DFT results

Crystal  Symmetry  Theory  Result
monoclinic Br1 Cu1 Er1 O6 Te2  P21/c, no. 14  r2SCAN+U  Neel temperature without 4f moments 2.9 K; mean field temperature without 4f moments 15 K; Curie Weiss temperature without 4f moments -15 K
orthorhombic Co2 Ga1 Ho6  Immm, no. 71  r2SCAN  Neel temperature without 4f moments 65 K; mean field temperature without 4f moments 288 K; Curie Weiss temperature without 4f moments 255 K
Ruddlesden–Popper SrTb2Fe2O7  -  r2SCAN  Neel temperature without 4f moments 564 K; mean field temperature without 4f moments 1060 K; Curie Weiss temperature without 4f moments -1020 K; magnon bandwidth 119 meV; fastest magnon speed 44 km/s; slowest magnon speed 0.95 km/s